Calculated properties

At the r2SCAN+rVV10//rev-vdW-DF2 level, the reaction Ti(CH3CH(CH2)CH3)I3* → TiI3* + CH3CH(CH2)CH3* on Al-terminated Al3Ti(110) (remark: this method puts whole depositions too far uphill; may include the slab's own magnetism) shows a ΔE_r (each adsorbed species calculated separately) of 0.02 eV.
According to optB88-vdW//r2SCAN+rVV10, the reaction O-H* + Hf(NMe2)4 → O-Hf(NMe2)3* + HNMe2 (Hf(NMe2)4 = tetrakis(dimethylamido)hafnium) at a full inhibitor layer of acetic acid (bound by AcOH + OH* → C2H3O2* + H2O; 5.4 per nm²), less one molecule per cell, on a-Al2O3 (7.2 OH/nm²) (lateral cell area: 1.11 nm²) (remark: not checked against measurements; one patch of a glass that a learned potential made; the reference layer relaxed to a lower form; the slab has a lower form) has an overall energy change of reaction from isolated reactants to isolated products of -0.01 eV.
According to rev-vdW-DF2//r2SCAN+rVV10, the reaction O-H* + HfCp(NMe2)3 → O-Hf(NMe2)3* + CpH (HfCp(NMe2)3 = (cyclopentadienyl)tris(dimethylamido)hafnium) on a-HfO2 (6.7 OH/nm²) (lateral cell area: 1.19 nm²) (remark: not checked against measurements; one patch of a glass that a learned potential made; other bonds change too) has a reaction energy to the adsorbed products, relative to the separated reactants of -0.72 eV, an overall energy change of reaction from isolated reactants to isolated products of -0.32 eV and an energy cost of desorbing the volatile by-product of 0.40 eV.
According to optB88-vdW//rev-vdW-DF2, CCHCHCHCO* → CCHCCHCO* + H* on Co(0001) (remark: not checked against measurements) has a ΔE_r (each adsorbed species calculated separately) of 0.13 eV.
At the r2SCAN+rVV10 level, the reaction Mo(NtBu)2(NMe2)2 → Mo(NtBu)2(NMe2)* + NMe2* (Mo(NtBu)2(NMe2)2 = bis(tert-butylimido)bis(dimethylamido)molybdenum) on bare W(110) slab (lateral cell area: 1.48 nm²) (remark: not checked against measurements) shows a reaction energy to the adsorbed products, relative to the separated reactants of -6.08 eV.
According to r2SCAN+rVV10, the reaction Ru(EtCp)(dmpd) → C14H19Ru* + H* (by C-H scission; Ru(EtCp)(dmpd) = (2,4-dimethylpentadienyl)(ethylcyclopentadienyl)ruthenium) at a full inhibitor layer of acetic acid (bound by AcOH → C2H3O2* + ½ H2; 7.6 per nm²), less one molecule per cell, on bare Ru(0001) slab (lateral cell area: 1.57 nm²) (remark: not checked against measurements; a product has no bond to the surface, and might desorb) has a reaction energy to the adsorbed products, relative to the separated reactants of 0.44 eV.
According to rev-vdW-DF2, Al–F scission on Al/Rh-terminated RhAl(110) (*Al(CH3CH(CH2)CH3)F → *Al(CH3CH(CH2)CH3) + *F) (remark: this method puts whole depositions too far uphill) has a ΔE_r (each adsorbed species calculated separately) of 0.70 eV.
According to rev-vdW-DF2//r2SCAN+rVV10, the reaction N-H* + Ru(EtCp)2 → N-Ru(EtCp)* + EtCpH (Ru(EtCp)2 = bis(ethylcyclopentadienyl)ruthenium) on NH-terminated TiN(111) (a full NH monolayer on the sites of the next N layer) (lateral cell area: 0.93 nm²) (remark: not checked against measurements; the gaseous product is hardly bound there) has a reaction energy to the adsorbed products, relative to the separated reactants of 1.18 eV.
According to r2SCAN+rVV10, the reaction N-H* + Ru(EtCp)(NC4H4) → N-Ru(EtCp)* + pyrrole (Ru(EtCp)(NC4H4) = (ethylcyclopentadienyl)(pyrrolyl)ruthenium) on a-Si3N4 surface bearing 4.3 NH2 groups and 4.3 NH groups per nm² (lateral cell area: 1.16 nm²) (remark: not checked against measurements; its edge-sharing tetrahedra may be unusually reactive; one patch of a glass that a learned potential made; the slab has a lower form) has a reaction energy to the adsorbed products, relative to the separated reactants of 0.21 eV, an overall energy change of reaction from isolated reactants to isolated products of 1.52 eV and an energy cost of desorbing the volatile by-product of 1.31 eV.
At the rev-vdW-DF2//r2SCAN+rVV10 level, the reaction O-H* + AlMe2(OiPr) → O-AlMe2* + iPrOH (AlMe2(OiPr) = isopropoxodimethylaluminium) at a full inhibitor layer of (dimethylamino)trimethylsilane (bound by SiMe3(NMe2) + H* → SiC3H9* + C2H7N; 2.8 per nm²), less one molecule per cell, on a-SiO2 (4.1 OH/nm²) (lateral cell area: 1.45 nm²) (remark: not checked against measurements; one patch of a glass that a learned potential made; the slab has a lower form) shows a reaction energy to the adsorbed products, relative to the separated reactants of -1.25 eV and an overall energy change of reaction from isolated reactants to isolated products of -0.67 eV.
According to HSE06-D3(BJ)//r2SCAN+rVV10, the reaction GeH3* → GeH2* + H* (decomposition of an adsorbed fragment; the group's H moves to a surface Si atom that is three or more bonds from its site, and its Ge atom bonds to a surface Si atom that is two bonds from its site) at the two atoms of one dimer (Si-GeH3 and Si-H) on otherwise clean Si(001)-2×1 with its in-plane lattice constant strained by +1.5% (2.44 nm² slab cell) (remark: not checked against measurements) has a reaction energy of -0.93 eV.
According to optB88-vdW//rev-vdW-DF2, the reaction Co(CH3NC(CH3)NCH2)* → Co* + CH3NC(CH3)NCH2* on Al/Co-terminated CoAl(110) (remark: this method puts whole depositions too far uphill; the program warned about an electronic state) has a ΔE_r (each adsorbed species calculated separately) of 0.00 eV.
At the optB88-vdW//rev-vdW-DF2 level, CH3CH2CH2(ads) → CH3CH2CH(ads) + H(ads) on TiSi(210) (Si termination, b < c < a setting) (remark: not checked against measurements) shows a ΔE_r (each adsorbed species calculated separately) of -0.23 eV.
According to r2SCAN+rVV10//rev-vdW-DF2, the surface step cyclo[CH(SiH2)CHCHCHCH]* → cyclo[CH(SiH)CHCHCHCH]* + H* on the Ru/Si-terminated CsCl-type RuSi(110) surface (remark: not checked against measurements) has a ΔE_r (each adsorbed species calculated separately) of 0.20 eV.
According to optB88-vdW//rev-vdW-DF2, the reaction Sc(MeCp)2* → Sc(MeCp)* + (MeCp)* on Al/Sc-terminated Al3Sc(111) (remark: this method puts whole depositions too far uphill) has a ΔE_r (each adsorbed species calculated separately) of -0.07 eV.
At the HSE06-D3(BJ)//r2SCAN+rVV10 level, the reaction Hf(OtBu)4 → Hf(OtBu)3* + OtBu* (Hf(OtBu)4 = tetrakis(tert-butoxo)hafnium) on amorphous TiO2 with 4.1 OH per nm² (1.46 nm² cell) (remark: not checked against measurements; one patch of a glass that a learned potential made; the product is barely a minimum) shows a reaction energy to the adsorbed products, relative to the separated reactants of -2.36 eV.
According to r2SCAN+rVV10//rev-vdW-DF2, the reaction SiCl2CH3* → CH3* + SiCl2* on Si-terminated MnP-type RhSi(011) (axes b < a < c) (remark: not checked against measurements) has a ΔE_r (each adsorbed species calculated separately) of -0.53 eV.
According to r2SCAN+rVV10//rev-vdW-DF2, the reaction SiFN(CH3)2* → N(CH3)2* + SiF* on Si-terminated tetragonal WSi2(112) (remark: not checked against measurements; the surface itself rearranges) has a ΔE_r (each adsorbed species calculated separately) of 0.02 eV.
According to RPBE//rev-vdW-DF2, H atom transfer from adsorbed SiHF3 to the Si-terminated NiSi2(111) surface, leaving SiF3* (remark: not checked against measurements) has a ΔE_r (each adsorbed species calculated separately) of -0.43 eV.
According to r2SCAN+rVV10, the reaction triazole → C2H3N3* (with its ring open; triazole = 1,2,4-triazole) on bare Cu(111) (0.88 nm² cell) (remark: not checked against measurements) has an adsorbed-product state energy with respect to the isolated reactants (with annealing of the surface) of -1.31 eV.
At the rev-vdW-DF2//r2SCAN+rVV10 level, the reaction MoCl5 → MoCl4* + Cl* at a full inhibitor layer of pinacolborane (bound by HBpin → BC6H12O2* + ½ H2; 2.6 per nm²) on bare Mo(110) (1.54 nm² cell) (remark: not checked against measurements; a product has no bond to the surface, and might desorb) shows a reaction energy to the adsorbed products, relative to the separated reactants of -1.78 eV.
At the rev-vdW-DF2 level, the reaction Al(EtCp)I* → AlI* + (EtCp)* on Al/Ir-terminated IrAl(110) (remark: this method puts whole depositions too far uphill) shows a ΔE_r (each adsorbed species calculated separately) of 0.10 eV.
According to PBE0-D3(BJ) on r2SCAN+rVV10 geometries, the reaction Si-O + H2O → Si-OH + H-O of one molecule with one Si-O bond in CH2-bridged OSG (SiCOH) with CH2 at 25% of the bridging sites (modeled as Si32C16O48H32) (local geometry of one site selected for a low transition state: Si–O 1.63 Å, Si–O–Si 134°, 4 O nearest neighbours at the attacked Si, 2 Si at the leaving O) (remark: the same calculation in r2SCAN+rVV10 missed its lab check on reaction energies; the glass is a bond-switching model) has an energy of reaction from the separated gas molecule and glass, negative when energetically favored of 0.03 eV.
According to RPBE//r2SCAN+rVV10, the reaction Cl* + H* → HCl(g) (recombinative desorption) at two neighbouring atoms of a step's edge (Si-Cl and Si-H) on 4H-SiC(000-1) with single-bilayer steps and hydrogen passivation everywhere but the reaction site (2.62 nm² slab cell) (remark: not checked against measurements) has a ΔE_rxn (separated products) of 3.45 eV.